Calculations on a (0001)-oriented film of Ag<sub>2</sub>In<sub>3</sub> (thickness t ≈ 12 Å) with DFT (PBEsol) yield a lattice constant a of 4.693 Å, a mean distance to the nearest neighbour of 2.863 Å and a height between the outermost atoms of 10.07 Å. With SevenNet-l3i5 (machine-learned potential), we obtain for a neutral missing oxygen atom (4-fold site) in magnesium titanate (C2/m) (30 atoms per supercell, pure elements as reference) a defect formation energy of 5.49 eV.